DFT results

crystal & symmetry & case & functional & remark & E$_{f}$ [eV] \\
\hline
IrNiSi (iridium nickel silicide) & P4/nmm & neutral Ir on the Ni site, pure-element reservoirs, 24-atom supercell & BLYP & doubtful: it includes the strain energy of another functional's geometry & 1.1 \\
La2InSi2 & P4/mbm & neutral La-on-In antisite, 30-atom cell, from the pure elements & rMS-RPBEl & doubtful: it includes the strain energy of another functional's geometry & 0.2 \\